Calculated properties

PtNi<sub>3</sub>Cu<sub>2</sub>Al<sub>4</sub> (P3m1, No. 156), (11-20) surface, 4.0 Å thick film by DFT-LDA => E<sub>vac</sub> − E<sub>F</sub> 4.66 eV